Computed values

formula; system; theory; remark; result
isolated Ni adatom on W(110) under 1.5% biaxial compressive strain; -; transition-state theory on RPBE with r2SCAN+rVV10's prefactor; not checked against measurements; "site-to-site jump frequency per path along the easiest direction at 25 °C 30000 s⁻¹; site-to-site jump frequency per path along the easiest direction at 100 °C 1e+06 s⁻¹; site-to-site jump frequency per path along the easiest direction at 250 °C 5.5e+07 s⁻¹; site-to-site jump frequency per path along the easiest direction at 400 °C 5.1e+08 s⁻¹"
4H-SiC (P63mc) with Bi on 0.781% of the C sites (3.8×10²⁰ cm⁻³); periodic array of neutral dopants, site beside 4 Si (hexagonal), at the undoped r2SCAN lattice, site symmetry 3m, no spin-orbit coupling; r2SCAN; "not checked against measurements; another form is close in energy, and other methods may prefer it; its carriers are neither clearly free nor bound"; "dopant-induced VB edge shift (host-core reference) -0.078 eV; spectral weight retained by the valence band edge 82 %; Bi contribution to the valence band maximum 1.0 %; minority-minus-majority spin splitting of the valence band maximum (VBM) 0.001 eV"
interstitial H near the a-La2O3/a-HfO2 interface; d = 1.2 Å from interface 1 into a-La2O3, bonding: 1 O (q = +1), 3 La (q = -1); HISS; "one site in one model; includes a wider rearrangement of the stack; the H stays a proton, with its electrons on the stack's own atoms; not converged with the cell's size; the same calculation in HSE06 missed its lab check"; effective correlation energy U_eff at charge state 0 -2.35 eV
Si(001)-(2×1):H surface, apart from the reacting sites; reaction I* + H* → HI(g) (recombinative desorption) at the two atoms of one dimer (Si-I and Ge-H), in-plane supercell area 2.36 nm²; ωB97M-V//r2SCAN+rVV10 with a CCSD(T) cluster correction; not checked against measurements; "net reaction energy to the desorbed, separated products 2.85 eV; E_rxn, adsorbed final state, no desorption 2.39 eV; ΔE_des of the gaseous product 0.46 eV"